monoclinic HfSSe$_3$Sn in Pm, two-dimensional (2D) nanosheet, 3 layers thick
functional: MS-B86bl
remark: doubtful
work function: 5.95 eV